crystal	case	method	remark	charge state stable for all Fermi levels in the Si band gap [e]
O dangling bond (backed by one Si) with added CH3 near the interface of SiO2 on Si(001) (model 2)	3.8 angstroms inside the SiO2 (amorphous) from interface 2	DFT (r2SCAN)	one site in one model; shallow levels aren't counted; a lower structure may be missing	0.00
O vacancy with added 2 F near the interface of La-doped HfO2/SiO2 on Si(001)	d = 0.2 Å into a-HfO2 from the first SiO2/HfO2 interface (interface 2)	hybrid DFT (HSE06)	one site in one model; shallow levels aren't counted	0.00